hexagonal cadmium oxide (CdO) in P6_3mc, hexagonal; r2SCAN + spin-orbit coupling (remark: The undoped crystal's own electrons and holes change the coefficient by 10 μV/K or more up to 10¹⁹ per cm³ at 300 K, up to 10²⁰ at 600 K and up to 10²⁰ at 900 K, and the second set's often at heavier doping and lower temperature too. Those values, of which some even have their sign reversed, hang on the gap, and on giving electrons and holes the same relaxation time. r2SCAN usually makes a gap too narrow. HSE06 gives these bands a gap of 1.03 eV); undoped carriers of each sign (300 K) 6.2e+17 per cm³; undoped carriers of each sign (600 K) 5.3e+18 per cm³; undoped carriers of each sign (900 K) 1.6e+19 per cm³